Ca4PTe2Cl [I4/mmm] was studied in r²SCAN (remark: without LO-TO splitting), where its highest phonon wavenumber at q = 0 (without LO–TO splitting) equals 305 1/cm.

TlTeH [P-1] was studied in B3LYP (remark: doubtful: the step to a band edge, which was taken from another method's bands, may not hold here), where its computed Eg (direct) equals 1.053 eV.

Within GAM, SrCu2Se2 [P-3m1] is found to have a direction-averaged hole mass mh (harmonic mean) of 0.311 m_0.

Al2Se5 [I4/m] (+1% isotropic strain within the (001) plane) was studied in r²SCAN, where its total energy per atom referenced to zero strain equals 0.590 meV per atom and its average in-plane stress (σxx + σyy)/2 (tensile > 0) equals 0.365 GPa.

In6P3AsSb2 [P3m1] (-1.5% uniaxial strain along [1-100]) was studied in LDA, where its total energy per atom referenced to zero strain equals 1.229 meV per atom and its σ (uniaxial, tension positive) equals -1.012 GPa.

Within GGA-PBEsol, NaLaLi2Cl6 [R3] is found to have an average high-frequency dielectric constant of 3.068, an orientationally averaged refractive index in the long-wavelength limit of 1.752 and a double refraction (ne − no) of -0.021.

W2GeP [P4mm] was studied in PET-OMAD-S (machine-learned potential), where its bulk modulus K equals 219 GPa.

Within r²SCAN+D3(BJ), Al2B [P-3m1] is found to have a minimum optical phonon frequency ω_min at the Γ point (imaginary modes negative) of 278.4 1/cm.

BaMgS2 [Pmmn] was studied in PET-MAD-S 1.6 (machine-learned potential), where its bulk modulus K equals 52 GPa.

Within HSE06, silica [P6322] (under uniaxial strain of +1.6% in the [0001] direction) is found to have a ⟨ε⊥⟩ of -0.595 %.

Within HSE06, KHBr2 [R-3m] (under uniaxial strain of -2.4% in the [1-100] direction) is found to have a V/N of 37 Å3/atom.

TiW2Mo2C5 [P3m1] was studied in MACE-MPA-0 (machine-learned potential), where its minimum optical phonon frequency ω_min at the Γ point (imaginary modes negative) equals 62.96 1/cm.